Computed values

Task: estimate the GGA-PBEsol result for neutral hafnium on the indium site in Hf$_{2}$Zn$_{3}$In intermetallic [Fmmm, #69] (36-atom cell, from the pure elements).
Answer: formation energy E$_{f}$ 1.33 eV

Task: estimate the r2SCAN meta-GGA result for the (100) surface of Pt7Sn3 [C2/m] (22.8 Å film).
Answer: mean nearest-neighbour distance 2.718 Å, extent of the slab's atomic coordinates along the surface normal 21.32 Å and separation of the closest pair of atoms 2.693 Å

Q: What does PET-OMAD-S (machine-learned potential) give for a (010)-oriented surface of ordered Ga$_{0.2}$Al$_{0.8}$P$_{0.2}$As$_{0.8}$ [Cm, #8] (6.0 Å film)?
A: The specific surface energy is 0.83 J m⁻².

Task: estimate the optPBE-vdW result for a (010)-oriented surface of strontium silver telluride SrAg$_{2}$Te$_{2}$ [C2/c, #15] (8.8 Å film).
Answer: calculated electronic band gap 1.02 eV

Q: What does r2SCAN-L give for TiW$_{7}$ intermetallic [Im-3m, #229]?
A: The DOS near E$_{F}$ (about ±0.4 eV) is 0.458 states/eV per atom.

Task: estimate the r2SCAN+SOC result for a (100)-oriented surface of Nb$_{5}$In$_{2}$ intermetallic [C2/m, #12] (5.0 Å film) (remark: doubtful).
Answer: DOS near E$_{F}$ (about ±0.2 eV) 1.137 states/eV per atom

Q: What does HSE06 hybrid DFT give for calcium at the lithium position in lithium barium arsenide Li$_{2}$BaAs$_{2}$ [I4/mmm, #139] (1 in 18)?
A: The calculated maximum gap around the Fermi energy is 0.600 eV and the calculated gap between the highest occupied and lowest unoccupied levels is 0.000 eV.

Task: estimate the HSE06 hybrid DFT result for sulfur at the nitrogen position (site 1 of 4) in GeSiN$_{2}$O [Pc, #7] (1 in 16) (remark: doubtful: two programs disagree under PBEsol).
Answer: substitution energy E$_{sub}$ 3.97 eV

Q: What does EAM (force field) give for Ti2TaMo2 [R-3m] (remark: without LO-TO splitting)?
A: The highest-frequency Γ mode without LO–TO splitting is 279 cm-1.

Q: What does r2SCAN+D3(BJ)-ATM give for neutral hydrogen at an interstitial site in ordered Mg$_{0.5}$Hg$_{0.5}$Te [P-4m2, #115] (32-atom cell, from the pure elements) (remark: doubtful)?
A: The formation energy E$_{f}$ is 1.48 eV.

Task: estimate the HSE06 hybrid DFT result for neutral boron at an interstitial site in Mg$_{4}$Au$_{3}$Bi intermetallic [R-3m, #166] (32-atom cell).
Answer: DOS near E$_{F}$ (about ±0.4 eV) 0.241 states/eV per atom

Q: What does r2SCAN meta-GGA give for a neutral palladium monovacancy in palladium gold silicide Pd$_{2}$AuSi$_{4}$ [R-3m, #166] (28-atom cell)?
A: The DOS near E$_{F}$ (about ±0.4 eV) is 0.307 states/eV per atom.

Q: What does GGA-PBEsol give for copper at the aluminum position in V$_{2}$AlC MAX phase [P6$_{3}$/mmc, #194] (25% Cu)?
A: The DOS near E$_{F}$ (about ±0.4 eV) is 0.566 states/eV per atom.

Q: What does GGA-PBEsol give for RbKSb2S4 [C2]?
A: The atomic volume is 30.4 Å³ per atom.

Task: estimate the SOGGA result for Lu substituting for Ti in Ti3Ni4 [R-3] (1 in 12).
Answer: DOS near E$_{F}$ (about ±0.4 eV) 0.854 states/eV per atom

Q: What does OFR2 give for the zirconium titanium molybdenum nitride Zr$_{2}$TiMo$_{3}$N$_{6}$ [P312, #149]?
A: The DOS near E$_{F}$ (about ±0.4 eV) is 0.351 states/eV per atom.